First-principles data

(100) BeTa surface (Cmcm) / DFT-r2SCAN / γ_surf 2.96 J/m2
Sn3Ca7O2 (Cmmm) / DFT-r2SCAN / magnetic moment 0.00 μB per atom